{"compound": "methyl-functionalized amorphous SiO2 (model of SiOCH) with 2.8 Si-CH3/nm² and 1.4 OH/nm²", "system": "reaction O-H* + MoCl5 → O-MoCl4* + HCl at a full inhibitor layer of acetic acid (bound by AcOH + OH* → C2H3O2* + H2O; 0.7 per nm²), 1.45 nm² supercell", "method": "r²SCAN+rVV10", "remark": "one patch of a glass that a learned potential made; the slab may have a lower form", "interatomic distance between the reacting hydrogen and chlorine atoms at the transition state [angstrom]": 1.46, "interatomic distance between the reacting molybdenum and oxygen atoms at the transition state [angstrom]": 2.01, "interatomic distance between the reacting oxygen and hydrogen atoms at the transition state [angstrom]": 1.33, "interatomic distance between the reacting molybdenum and chlorine atoms at the transition state [angstrom]": 2.64}